DFT results

Formula; System; Method; Remark; Result
Ga₂O₃ in the amorphous state; "O atom (bonded to 3 Ga; 2.66 Å from the defect) at interstitial H (charge -1; as H on metal; nearest metals Ga at 1.5 Å, Ga at 2.6 Å, Ga at 2.6 Å, Ga at 2.7 Å and Ga at 3.4 Å)"; r²SCAN; "such values missed their lab check; a learned potential made the glass; usually not the lowest form at this charge"; "oxygen-17 quadrupolar coupling C_Q 5.30 MHz; ηQ 0.35"
germanium (space group Fd-3m) substitutionally doped with oxygen to 6.8×10²⁰ atoms/cm³ (1.56 atomic percent); periodic array of neutral dopants, at the undoped r2SCAN lattice, site symmetry mm2, no spin-orbit coupling, conduction band edge taken at L; r²SCAN; "not checked against measurements; another form is close in energy, and other methods may prefer it; its carriers are neither clearly free nor bound"; "doping-induced energy shift of the fourth-lowest CBM-derived level 0.203 eV; weight in the spectral function of the fourth-lowest split conduction-band-edge level 26 %"
amorphous SiO₂ surface with OH at an areal density of 4.1 nm⁻²; "surface O atom (bonded to Si, and to Ta of the adsorbate; accepting an H bond from O; 0.2 Å below the adsorbate-free surface's top heavy atom; one of 2 alike) beside the adsorbed product of the step O-H* + O-Ta(NMe2)4* → (O)2Ta(NMe2)3* + HNMe2 (earlier: Ta(NMe2)5 binds at O-H and loses NMe2 as HNMe2), surface concentration Γ = 0.69 nm⁻²"; r2SCAN ΔSCF on r2SCAN+rVV10 geometries; "its lab check passed, but had no case like this; one small patch, and a learned potential made the glass; the surface is metastable, as it has a lower form; the product may have lower forms"; "O 1s core ionization energy (relative to the vacuum level of the surface with no adsorbate, calibrated using one experimental peak) 536.38 eV; O 1s relative binding energy (substrate line set to zero) -1.82 eV; initial-state term of ΔEB(O 1s) relative to the substrate line -1.14 eV; final-state contribution to the O 1s core-level shift relative to the substrate peak -0.68 eV"
β-Si₃N₄(0001) with NH₂ and NH coverages of 6.0 and 6.0 nm⁻²; "band of the scissor of NH2 bonded to Si (the higher in wavenumber of 2 such; one mode per cell) at the reacting site before the step N-HfCl(NH2)2* + NH3 → N-Hf(NH2)3* + HCl (earlier: HfCl4 binds at N-H and loses Cl as HCl, then NH3 replaces the grafted group's Cl with NH2, releasing HCl (twice)), 1.5 nm² supercell"; GGA-PBEsol; "not checked against measurements; rough, from few k-points"; IR intensity per cell summed over both in-plane directions 21 km/mol
reaction OH* → H* + O* on Ru/Si-terminated CsCl-type RuSi(110) precovered with 13.4 O per nm²; 0.97 nm² surface supercell; rev-vdW-DF2; "this method missed its lab check on clean surfaces' barriers; the surface itself rearranges; the layer rearranges into a lower form than its reference; the layer has a lower arrangement that the search missed; the barrier may be too high, as the path starts above the reactants' lowest state; counts from the reactant's rearranged layer; the top may be too high, as its layer is in a higher form than the reactant's; may include a further rebuilding of the surface"; intrinsic activation energy of the surface step, from the adsorbed reactant 1.88 eV
c-boron nitride; Hᵢ, total magnetic moment 1 μB for q = 0 and 0 μB for q = -1, metastable configuration at q = -1; DD-r2SCAN; such values missed their lab check; "lattice relaxation energy in charge state 0, starting from the relaxed structure of charge state -1 1.20 eV; Huang–Rhys factor for lattice relaxation after the charge-state change -1 → 0, evaluated in charge state 0 9.6; ħω_eff, charge state q = 0, along the 0/-1 configuration coordinate 120 meV; lattice relaxation energy in charge state -1, starting from the relaxed structure of charge state 0 1.00 eV; Huang–Rhys factor for lattice relaxation after the charge-state change 0 → -1, evaluated in charge state -1 7.7; ħω_eff, charge state q = -1, along the 0/-1 configuration coordinate 127 meV"
O adatom on Ir(211) at an hfac precoverage of 1.6×10¹⁴ cm⁻²; 1.82 nm² cell, hfac: hexafluoroacetylacetonate; optB88-vdW//rev-vdW-DF2; the same calculation in rev-vdW-DF2 missed its lab check on clean surfaces; formation energy with H₂O(g) and H₂(g) as reference states 0.03 eV
N_O substitutional defect near the Al₂O₃/GaN(0001) interface; interface 2, GaN (0001̄) (N face)/amorphous Al₂O₃, d = 1.1 Å into the Al₂O₃, site bonded to 3 Al atoms; HISS; "one site in one model; the same calculation in HSE06 missed its lab check"; "energy of the +1/0 transition level relative to the valence-band edge of GaN 0.85 eV; energy of the 0/-1 transition level relative to the valence-band edge of GaN 2.33 eV"